tetragonal Al2Ni2PtCoMn2 [P-4m2], neutral Co monovacancy, supercell of 32 atoms | DFT-r2SCAN | density of states within about 0.4 eV of the Fermi level 0.350 states/eV per atom | spin polarisation near the Fermi level 1.69 % | net spin moment of the cell 35.45 μB | largest spin moment on one atom 3.639 μB
Fe3O4 [I41/amd], Bi substituting for Fe (4-fold site), 1 in 12 | LAK | density of states within about 0.4 eV of the Fermi level 0.468 states/eV per atom | spin polarisation near the Fermi level -99.99 % | net spin moment of the cell 51 μB | largest spin moment on one atom 4.069 μB
La2BiO2 [I4/mmm], B substituting for O, 10% B | HSE12s | density of states within about 0.4 eV of the Fermi level 0.163 states/eV per atom
ZrTaCo4 [F-43m], neutral Zr vacancy, 24-atom cell | DFT-PBEsol | density of states within about 0.4 eV of the Fermi level 1.383 states/eV per atom | spin polarisation near the Fermi level -6.77 % | net spin moment of the cell 2.126 μB | largest spin moment on one atom 0.430 μB
monoclinic In4CuCa [P2_1/m] | DFT-PBEsol | density of states within about 0.4 eV of the Fermi level 0.311 states/eV per atom
211 MAX phase AlTa2C, Zr on the Ta site, 6.25% Zr doping | DFT-PBEsol | density of states within about 0.4 eV of the Fermi level 0.307 states/eV per atom
Sc3RuAg2 [P4/mmm], neutral Ru vacancy, 24-atom cell | r²SCAN+rVV10 | density of states within about 0.4 eV of the Fermi level 0.721 states/eV per atom
monoclinic LaCaSrBaTe4 [P2/m] | PBEsol+D3(BJ) | density of states within about 0.4 eV of the Fermi level 0.395 states/eV per atom
triclinic Ni8RhTa2 [P-1] | DFT-r2SCAN (remark: doubtful: the average over energy may be far from the value at the Fermi level itself, and can even change the other way) | density of states within about 0.4 eV of the Fermi level 0.985 states/eV per atom
tetragonal Zn2MoTa2 [P4/mbm] | SG4 | density of states within about 0.4 eV of the Fermi level 0.633 states/eV per atom
hexagonal antiperovskite Ba3NaN | rSCAN | density of states within about 0.4 eV of the Fermi level 0.720 states/eV per atom
CuAl2-type In2Ag, Mo on the In site, 1 out of 16 | DFT-HSE06 | density of states within about 0.4 eV of the Fermi level 0.356 states/eV per atom | spin polarisation near the Fermi level -2.26 % | net spin moment of the cell 3.351 μB | largest spin moment on one atom 3.223 μB
monoclinic Cu3Zr [C2/m], neutral B in an interstitial position, supercell of 36 atoms | DFT-HSE06 | density of states within about 0.4 eV of the Fermi level 0.593 states/eV per atom
Nb6RhAu [Pm-3], Pt substituting for Au, 1 in 4 | r²SCAN+SOC | density of states within about 0.4 eV of the Fermi level 0.971 states/eV per atom
Ti3Nb3Ge4 [C2], Sn substituting for Ge (site 2 of 3), 1 in 12 | DFT-HSE06 | density of states within about 0.4 eV of the Fermi level 0.304 states/eV per atom
cubic Al4HfSc [F-43m], neutral Sc-on-Al antisite defect, supercell of 48 atoms | BEEF-vdW | density of states within about 0.4 eV of the Fermi level 0.486 states/eV per atom